Simulation summary

- cubic Ir (space group Fm-3m), Sc_Ir at the ISF on the (111) plane: r2SCAN meta-GGA (remark: this method missed its lab check) change in fault energy per 1% of sites, estimated for a dilute random solid solution -28.9 mJ/m²
- Ru (space group P63/mmc), Mg on Ru's site at the I1 stacking fault on (0001): r2SCAN meta-GGA (remark: this method missed its lab check; the reference site may not be converged) change in fault energy per 1% of sites, estimated for a dilute random solid solution -17.2 mJ/m²
- cubic Rh (space group Fm-3m), Bi_Rh at the ISF on the (111) plane: r2SCAN meta-GGA (remark: this method missed its lab check) change in fault energy per 1% of sites, estimated for a dilute random solid solution -7.8 mJ/m²